Calculated properties

We ran PET-OMat-S (machine-learned potential) on orthorhombic InMn<sub>2</sub>B<sub>2</sub> (space group No. 65) (under +3.6% shear between [001] and [100]) and found that its energy relative to the unstrained structure is 4.778 meV/atom and its τ<sub>shear</sub> is 4.009 GPa. We ran DFT (r2SCAN) on orthorhombic SRO (SrRuO<sub>3</sub>) (space group No. 74) and found that its near-Fermi-level density of states (DOS, window half-width ≈ 0.2 eV) is 0.238 states/eV per atom, its spin polarization ratio near the Fermi energy is -98.84 % and its maximum local spin moment is 1.425 μB. Experimentally, SrRuO3 (perovskite, Pnma) has an ordered moment of 1.4 μB (for Ru, neutron diffraction). When rhombohedral SrAg<sub>4</sub>AsBi (space group No. 160) is calculated with WC, the near-Fermi-level density of states (DOS, window half-width ≈ 0.2 eV) is 0.181 states/eV per atom. We ran DFT (PBE) on La2ScLuO6 (space group P4/mmm) (remark: without LO-TO splitting) and found that its ω<sub>max</sub>(Γ) is 742 cm^-1. We ran DFT (r2SCAN) on a nanosheet of GST124 (GeSb<sub>2</sub>Te<sub>4</sub>) and found that its VBM depth below vacuum is 5.03 eV. When rhombohedral GaFeLa<sub>2</sub>O<sub>6</sub> (space group No. 148) is calculated with DFT (PBE) (remark: not the ground state), the density is 6.727 g/cm3, the ⟨d<sub>NN</sub>⟩ is 2.087 Å, the a is 5.625 Å, the cell length c is 13.50 Å and the avg. NN distance at the Ga site (6 neighbors) is 2.005 Å. When monoclinic WNbS<sub>3</sub>Se (space group No. 12) (+0.75% equibiaxial strain in (100)) is calculated with PBE+D3(BJ), the a is 24.91 Å, the b-axis lattice constant is 3.284 Å, the cell length c is 5.691 Å, the density is 6.612 g/cm3, the ⟨d<sub>NN</sub>⟩ is 2.445 Å and the distance from selenium to the closest atom in its first coordination shell is 2.548 Å. When SiGe (space group R3m) (-1% biaxial strain in the (11-20) plane) is calculated with DFT (PBEsol), the strain perpendicular to the (11-20) plane is 0.510 %.